[r2SCAN meta-GGA] Na3Eu3AlP4 [P63mc]: minimum aluminum–phosphorus bond distance d_min = 2.39 Å, minimum sodium–phosphorus bond distance d_min = 2.85 Å, minimum europium–phosphorus bond distance d_min = 3.03 Å
[r2SCAN meta-GGA] intermetallic NiAu₂Zn [P4mm]: minimum nickel–zinc bond distance d_min = 2.46 Å, minimum nickel–gold bond distance d_min = 2.66 Å, minimum gold–zinc bond distance d_min = 2.72 Å
[r2SCAN meta-GGA] actinium platinum silicide AcPt₂Si₂ [P4/nmm]: minimum platinum–silicon bond distance d_min = 2.49 Å, minimum actinium–silicon bond distance d_min = 3.28 Å
[r2SCAN meta-GGA] L12 Pt3Ga [Pm-3m]: minimum platinum–gallium bond distance d_min = 2.76 Å, shortest Pt–Pt distance = 2.76 Å
[r2SCAN meta-GGA] potassium sodium fluoride K₂Na₂F₅ [C2/m]: shortest F–F distance = 2.18 Å, minimum sodium–fluorine bond distance d_min = 2.20 Å, minimum potassium–fluorine bond distance d_min = 2.51 Å
[r²SCAN+rVV10] SrAgPb2Cl8 [P2/m]: minimum silver–chlorine bond distance d_min = 2.54 Å, minimum lead–chlorine bond distance d_min = 2.77 Å, minimum strontium–chlorine bond distance d_min = 2.85 Å
[r²SCAN+rVV10] RbTlAgI3 [P21/m]: minimum silver–iodine bond distance d_min = 2.85 Å, minimum thallium–iodine bond distance d_min = 3.40 Å, minimum rubidium–iodine bond distance d_min = 3.55 Å
[r2SCAN meta-GGA] SrAlSn3 [C2/m]: shortest Al–Al distance = 2.66 Å, minimum aluminum–tin bond distance d_min = 2.87 Å, shortest Sn–Sn distance = 2.91 Å, minimum strontium–tin bond distance d_min = 3.38 Å
[r²SCAN+rVV10] Pu₂OBr₃ [C2/m]: minimum plutonium–oxygen bond distance d_min = 2.33 Å, minimum plutonium–bromine bond distance d_min = 2.98 Å
[r2SCAN meta-GGA] Ca2Au5Ga4 [Fmmm]: minimum gold–gallium bond distance d_min = 2.54 Å, minimum calcium–gallium bond distance d_min = 3.31 Å
[r2SCAN meta-GGA] SbP₅ [P2₁/m]: shortest P–P distance = 2.19 Å, minimum antimony–phosphorus bond distance d_min = 2.64 Å
[r2SCAN meta-GGA] lanthanum copper fluoride LaCu₂F₈ [C2]: minimum copper–fluorine bond distance d_min = 1.84 Å, minimum lanthanum–fluorine bond distance d_min = 2.38 Å
[r²SCAN+rVV10] sodium thallium telluride NaTl₃Te₂ [C2/m]: minimum sodium–tellurium bond distance d_min = 3.04 Å, minimum thallium–tellurium bond distance d_min = 3.19 Å
[r2SCAN meta-GGA] strontium copper silver phosphide Sr₂CuAgP₂ [P-6m2]: minimum silver–phosphorus bond distance d_min = 2.47 Å, minimum copper–phosphorus bond distance d_min = 2.47 Å, minimum strontium–phosphorus bond distance d_min = 3.22 Å
[r2SCAN meta-GGA] AgAl11O17 [Ama2]: minimum aluminum–oxygen bond distance d_min = 1.69 Å, minimum silver–oxygen bond distance d_min = 2.58 Å
[r²SCAN+rVV10] potassium silver copper chloride K₂AgCuCl₆ [C2/m]: minimum copper–chlorine bond distance d_min = 2.30 Å, minimum silver–chlorine bond distance d_min = 2.45 Å, minimum potassium–chlorine bond distance d_min = 3.26 Å
[r²SCAN+rVV10] K₂Hg₂SbAs [P3m1]: minimum mercury–arsenic bond distance d_min = 2.71 Å, minimum mercury–antimony bond distance d_min = 2.72 Å, minimum potassium–arsenic bond distance d_min = 3.56 Å, minimum potassium–mercury bond distance d_min = 3.57 Å
[r2SCAN meta-GGA] IrGaAl2 [Cmcm]: minimum iridium–gallium bond distance d_min = 2.50 Å, minimum iridium–aluminum bond distance d_min = 2.54 Å
[r2SCAN meta-GGA] intermetallic ScCoPtSn [F-43m]: minimum cobalt–tin bond distance d_min = 2.79 Å, minimum platinum–tin bond distance d_min = 2.79 Å, minimum scandium–cobalt bond distance d_min = 2.79 Å
[r²SCAN+rVV10] AcBi3S6 [P21/m]: minimum bismuth–sulfur bond distance d_min = 2.67 Å, minimum actinium–sulfur bond distance d_min = 3.02 Å
[r2SCAN meta-GGA] intermetallic LaCu₄Ga [Cmmm]: shortest Cu–Cu distance = 2.56 Å, minimum copper–gallium bond distance d_min = 2.57 Å, minimum lanthanum–copper bond distance d_min = 2.95 Å
[r²SCAN+rVV10] 1T-CrS₂: minimum chromium–sulfur bond distance d_min = 2.35 Å
[r2SCAN meta-GGA] intermetallic CaZn₂GaAl [Imm2]: minimum zinc–gallium bond distance d_min = 2.47 Å, minimum zinc–aluminum bond distance d_min = 2.57 Å, shortest Zn–Zn distance = 2.57 Å, minimum calcium–gallium bond distance d_min = 3.16 Å
[r²SCAN+rVV10] Tl₃SbS₄ [P-1]: minimum antimony–sulfur bond distance d_min = 2.34 Å, minimum thallium–sulfur bond distance d_min = 3.03 Å
[r²SCAN+rVV10] barium beryllium chloride BaBe₂Cl₆ [C2/c]: minimum beryllium–chlorine bond distance d_min = 1.97 Å, minimum barium–chlorine bond distance d_min = 3.00 Å
[r2SCAN meta-GGA] intermetallic La₃YGa₄ [P4/mmm]: minimum yttrium–gallium bond distance d_min = 3.08 Å, minimum lanthanum–gallium bond distance d_min = 3.25 Å
[r²SCAN+rVV10] rubidium praseodymium thulium selenide Rb₃PrTm₂Se₆ [C2/m]: minimum thulium–selenium bond distance d_min = 2.85 Å, minimum praseodymium–selenium bond distance d_min = 2.97 Å, minimum rubidium–selenium bond distance d_min = 3.34 Å
[r²SCAN+rVV10] Ba8AgAs5 [I-4]: minimum barium–arsenic bond distance d_min = 3.23 Å, minimum barium–silver bond distance d_min = 3.47 Å
[r2SCAN meta-GGA] potassium mercury fluoride K₃HgF₆ [P2₁/c]: minimum mercury–fluorine bond distance d_min = 2.09 Å, minimum potassium–fluorine bond distance d_min = 2.55 Å
[r²SCAN+rVV10] potassium mercury iodide KHgI [P4/nmm]: shortest Hg–Hg distance = 3.42 Å, minimum potassium–iodine bond distance d_min = 3.43 Å
[r2SCAN meta-GGA] nickel boride Ni₇B₃ [P6₃mc]: minimum nickel–boron bond distance d_min = 1.98 Å
[r2SCAN meta-GGA] cesium yttrium zinc oxide CsYZnO₃ [Cmcm]: minimum zinc–oxygen bond distance d_min = 1.90 Å, minimum yttrium–oxygen bond distance d_min = 2.30 Å, minimum cesium–oxygen bond distance d_min = 3.16 Å